Computed values

With r2SCAN, we obtain for Cd2SSe (P3m1) a ΔEf of -0.77 eV atom⁻¹.
With LDA, we obtain for LiAg7 (Fm-3m) a mean density of states in a window of roughly ±0.2 eV centred on EF of 0.276 states/eV per atom, an arithmetic mean of the Voigt and Reuss shear moduli of 39.84 GPa, a Young's modulus (Voigt–Reuss–Hill average) of 107.6 GPa, an elastic constant C11 of 147.4 GPa, an elastic constant C12 of 106.3 GPa and an elastic constant C44 of 61.88 GPa.
Calculations on AgZn (P4/mmm) with LDA+SOC yield a mean density of states in a window of roughly ±0.2 eV centred on EF of 0.240 states/eV per atom and an average band velocity magnitude at EF of 14.34 10⁵ m/s.
Calculations on AlZr2NbO8 (I-4) (under uniaxial strain of -1% in the [001] direction) with r2SCAN yield a cell parameter a of 4.959 angstrom, a c of 10.34 angstrom, a mass density of 5.619 g cm⁻³, an average nearest-neighbour interatomic distance of 1.893 angstrom, a min. Zr–1NN distance of 2.107 angstrom and a longest Zr bond length in the first coordination shell of 2.310 angstrom.
With PBEsol, we obtain for HgZnS2 (P3m1) ((0001)-plane biaxial strain: -3.6%, cell clamped out of plane) an average nearest-neighbour interatomic distance of 2.319 angstrom, a min. S–1NN distance of 2.261 angstrom and a longest S bond length in the first coordination shell of 2.484 angstrom.
Calculations on Na3F2Cl (C2/c) with PBEsol yield a B0 of 25 GPa.
With PBE+D3(BJ), we obtain for Li2TiWF12 (R-3m) ((0001) biaxial strain, ε = -3%) (remark: doubtful) a hole effective mass mh* harmonically averaged over directions of 5.234 m0.
With PBEsol, we obtain for InGa2AlAs4 (Pm) (under uniaxial strain of +1.6% in the [010] direction) an atomic volume of 24.2 Å3/atom.